crystal; symmetry; system; method; remark; result
rhombohedral MgAl₂TiO₆ (magnesium aluminum titanium oxide); R3; V_{Al}, Wyckoff site 3a, x = 0, y = 0, z = 0.71; HSE06; further charges may be stable; "(0/−) charge transition level above the VBM 1.20 eV; (0/−) charge transition level below the CBM 4.04 eV; (−/3−) charge transition level above the VBM 1.78 eV; (−/3−) charge transition level below the CBM 3.46 eV"
orthorhombic SmSeO₃Cl; Pnma; (010) slab, terminated by O over SmSeOCl, from the bulk band edges; HSE06; 4f levels left out; IP 8.30 eV
Sr4ZnIn3; P4/mmm; (100) surface, ending in half a plane of Sr over ZnIn3; r²SCAN; -; WF 2.60 eV
Sm3Tl5; Cmcm; (001) surface, ending in Tl over 2 Sm; r²SCAN; -; WF 3.60 eV
FeSi-type RuGe; -; (110) slab, terminated by Ge over RuGe; r²SCAN; -; WF 5.04 eV
monoclinic PtTiS₄ (platinum titanium sulfide); C2/m; -; r²SCAN+rVV10; -; "ionisation energy I of the free-standing layer 6.22 eV; electron affinity EEA of the free-standing monolayer 5.46 eV; overall nucleus-to-nucleus thickness of the 2D sheet 2.82 Å; centre-to-centre layer separation in the crystal 5.73 Å; shortest interlayer contact 3.50 Å"
monoclinic ZnCu₂SiSe₂S₂; C2; F_{Se}, at the allowed chemical potentials that minimize its formation energy; r²SCAN with HSE06 band edges; -; "formation energy at the VBM for charge state +1 0.71 eV; formation energy at the VBM for charge state -1 3.97 eV"
Sr4OCl6; P63mc; (11-20) surface, ending in Cl (out of SrCl2) over SrCl (out of SrCl2) and Sr2OCl2; r²SCAN+rVV10; -; surface energy σ 0.40 J m⁻²
TaRuAs; F-43m; C on As's site, in the growth that favours it most; r²SCAN with HSE06 band edges; further charges may be stable; defect formation energy E^f for a mid-gap Fermi level 5.23 eV
tetragonal SrMg₃TiN₄ (strontium magnesium titanium nitride); I4₁/a; Ho_{Sr}; r²SCAN with HSE06 band edges; "further charges may be stable; 4f levels left out"; "(+/0) charge transition level above the VBM 3.01 eV; (+/0) charge transition level below the CBM 0.58 eV"
rhombohedral octalithium plumbate; R3̄; Cr_{Li}, Wyckoff site 18f, x = 0.02, y = 0.37, z = 0.88, optimal growth conditions for forming this defect; r²SCAN with HSE06 band edges; further charges may be stable; defect formation energy E^f for a mid-gap Fermi level 2.90 eV
tetragonal AgMg₂InTe₄ (silver magnesium indium telluride); I4̄2m; (101) slab, terminated by half a layer of Ag over Te, from the bulk band edges; r²SCAN+rVV10; -; IP 5.62 eV